Simulation summary

Within RPBE, H₂O adsorbed on the W(110)(2×1)-O surface with O in threefold hollows at 1/2 ML (not dissociated, surface concentration 0.88E14 cm-2) is found to have a length of the shortest adsorbate-to-surface O-W bond of 2.45 Å.